Simulation summary

Q: What does PET-OMat-S+D3(BJ) (machine-learned potential) give for La2CCl2 in P-3m1?
A: The shear modulus (VRH average) is 20.22 GPa, the isotropic Young's modulus in the Voigt–Reuss–Hill (VRH) scheme is 51.34 GPa, the single-crystal elastic constant C11 is 87.56 GPa, the single-crystal elastic constant C12 is 33.40 GPa, the single-crystal elastic constant C13 is 15.02 GPa and the single-crystal elastic constant C33 is 50.88 GPa.

Q: What does HSE06+D3(BJ) give for BiAs7Te12 in Pm?
A: The computed band gap Eg is 0.45 eV.

Task: estimate the r2SCAN+rVV10 result for GeSiC in P-3m1.
Answer: cell volume per atom 14.8 Å3/atom

Q: What does HSE06 give for Cu2In3Bi2 in C2/m?
A: The density of states within about 0.2 eV of the Fermi energy is 0.326 states/eV per atom.

Q: What does PBEsol give for Nb5W2 in R-3m?
A: The density of states within about 0.2 eV of the Fermi energy is 0.966 states/eV per atom.

Task: estimate the vdW-DF-C09 result for RuPt in P4/mmm (under +2.25% shear between [001] and [100]).
Answer: lowest optical phonon frequency at Γ (imaginary shown as negative) 154.0 1/cm

Task: estimate the SCAN result for InBPSb in P222_1 (remark: doubtful: it includes the strain energy of another functional's geometry).
Answer: ΔEf 0.23 eV per atom

Task: estimate the MACE-MPA-0 (machine-learned potential) result for Ca3Fe2O5Br2 in I4/mmm.
Answer: cell volume per atom 16.5 Å3/atom